Simulation summary

Q: What does B3LYP-D4/C-PCM give for the first transition state in the aqueous cleavage of the Si-C bond of Si(OSiH3)3-CH3 (a cluster model of a low-k organosilicate) by HF2⁻ (3 further explicit waters, etchant at 1 mol/L, associative path; at this point: Si-F forms)?
A: The Si-C distance (bond to the leaving group) is 1.858 Å, the magnitude of the imaginary frequency is 100 cm-1, the Si-F distance (forming bond) is 2.148 Å and the angle between the forming bond and the bond to the leaving group is 83 degrees.